Computed values

Within r2SCAN, the complex formed by an Al substitutional and a Ga substitutional (Al_Si–Ga_Si) in diamond cubic Si (net spin 0 μB at charge 0 and 1 μB at charge -1) (remark: such values missed their lab check) is found to have a free-to-bound emission linewidth at 0 K (electron capture in charge state 0) of 0.17 eV and an emission bandwidth at 0 K for hole capture by a center of charge -1 of 0.10 eV.

An ordered monolayer of the silanetriol C6H3F5O3Si (O-H* + R-Si(OH)3 → O-Si(OH)2R* + H2O, R = pentafluorophenyl) on (0001)-oriented alpha-quartz SiO2 substrate with 9.7 geminal surface hydroxyls per nm² was studied in BEEF-vdW on rev-vdW-DF2 geometries (remark: this kind of calculation missed its lab check; the silanes aren't cross-linked; at one density or more, includes a rearrangement of the surface), where its grafting density σ with the lower energy per molecule (tested at 2.44 and 3.25) equals 2.44 molecules/nm².

Within r²SCAN+rVV10, tetragonal (P42/nmc) ZrO2 with Mg on 3.12% of the cation sites and Mo on 3.12% of the cation sites (stress-free, one quasi-random Zr30MgMoO64 cell) is found to have a mean bond distance of Mo to its bonded neighbours of 1.799 Å.

Cl at an interstitial site in amorphous In-Zn oxide (In:Zn = 5:1 at. ratio) (mean over sites) was studied in HSE06 (remark: a learned potential made the glass; not checked against measurements; a lower hop is often missed; one hop doesn't show how mobile it is), where its lowest single-hop migration barrier of Cl, charge -1 equals 1.29 eV.

a single Ge adatom on Ta(100) was studied in transition-state theory on r²SCAN+rVV10 (remark: this method missed its lab check on barriers), where its per-path rate constant for hopping in the lowest-barrier direction at 25 °C equals 5.2e-25 s⁻¹, its per-path rate constant for hopping in the lowest-barrier direction at 100 °C equals 1.4e-17 s⁻¹, its per-path rate constant for hopping in the lowest-barrier direction at 250 °C equals 4.1e-09 s⁻¹ and its per-path rate constant for hopping in the lowest-barrier direction at 400 °C equals 0.00020 s⁻¹.

V_O with added S near the a-SiO2/a-InGaZnO4 interface (5.6 Å into the amorphous SiO2 from interface 1) was studied in HISS (remark: one site in one model; not checked against measurements), where its energy gain on capture of a free S atom (positive if bound) without change of the charge state +1 equals 3.52 eV and its energy gain on capture of a free S atom (positive if bound) without change of the charge state 0 equals 4.77 eV.

Within HSE06, the complex formed by Al replacing Ge and an O vacancy (Al_Ge–V_O) in argutite (GeO2) (charge 0, spin 1/2, about C2v symmetry, nucleus: Ge with 5 O at 1.83 to 1.90 Å, with the most spin, mean of 2 alike) (remark: this charge is never the stable one; the isotropic part lacks core polarization) is found to have a ⁷³Ge Fermi contact hyperfine interaction of -213 MHz and a ⁷³Ge anisotropic hf coupling A_aniso (A∥ = A_iso + 2A_aniso) of -7.08 MHz.

An O atom (bonded to 2 Ga and 1 Zn; 2.20 Å from the defect) at an O vacancy (charge +2; the missing O was bonded to 1 In, 1 Ga and 2 Zn; nearest metals Ga at 1.9 Å, Zn at 2.3 Å, Zn at 2.3 Å, In at 2.8 Å and Zn at 3.4 Å) in amorphous In-Ga-Zn-O (In:Ga:Zn = 1:3:2) was studied in HSE06 on r²SCAN geometries (remark: such values missed their lab check; a learned potential made the glass), where its ¹⁷O NMR quadrupolar coupling parameter C_Q equals 5.42 MHz.

Within r²SCAN+rVV10//rev-vdW-DF2, CH3CHOH adsorbed on a Ru(0001) slab already carrying 1.9 chd per nm² (1.59 nm² cell, chd: 1,3-cyclohexadiene) (remark: the same calculation in rev-vdW-DF2 missed its lab check on clean surfaces) is found to have a formation energy referenced to gas-phase CH4, H2O and H2 of 1.56 eV.

The reaction Zn(CH3)2(g) → ZnCH3* + CH3* (dissociative adsorption; ZnCH3 goes to the Sb atom and CH3 to the Ga atom) at two bonded surface atoms (bare Ga and bare Sb) on clean GaSb (110) (1.58 nm² cell) was studied in transition-state theory on r²SCAN+rVV10 (remark: this method missed its lab check on barriers), where its log10 of the reaction rate per free site in s⁻¹ from the gas at 1 Torr and 550 °C equals 4.4, its log10 of the reaction rate per free site in s⁻¹ from the gas at 1 Torr and 700 °C equals 4.1, its common logarithm of the rate constant in s⁻¹ for the adsorbed reactant to cross the barrier at 400 °C equals 10.7, its common logarithm of the rate constant in s⁻¹ for the adsorbed reactant to cross the barrier at 550 °C equals 11.1 and its common logarithm of the rate constant in s⁻¹ for the adsorbed reactant to cross the barrier at 700 °C equals 11.3.

An N atom (bonded to 1 H at 1.04 Å, 1 N at 1.52 Å and 2 Si at 1.93 to 1.96 Å; 1.5 Å from the defect's centre; 2.2 Å into the amorphous Si3N4 from the interface at the Ga face (0001) of GaN) at an N dangling bond (backed by two Si and one Ga) (charge +1; 1.4 Å into the amorphous Si3N4 from the interface at the Ga face (0001) of GaN) in a stack of Si3N4/GaN (polar faces) was studied in PBEsol ΔSCF on HSE06 geometries (remark: atoms' shifts narrowly missed their lab check; one small model of the interface; includes this model's interface dipole), where its N 1s binding energy shift referenced to the average in the interior of defect-free GaN equals 3.46 eV, its N 1s core-level shift in the initial-state approximation, relative to the average for atoms inside the GaN in the absence of the defect equals 2.88 eV and its N 1s CLS, final-state term (zero at the mean line inside defect-free GaN) equals 0.58 eV.

Within r²SCAN+rVV10, the short-circuited VN(111)/wz-GaN(0001)/VN(111) heterostructure with each electrode terminated by its V plane (8 cation planes thick, rock-salt VN strained to fit the film, single domain, planes counted from the interface that the polarization points away from) (remark: not checked against measurements; an interface reacted) is found to have a Bader charge averaged over the cations in cation plane 7 of 1.47 e and a Bader charge averaged over the cations in cation plane 8 of 0.82 e.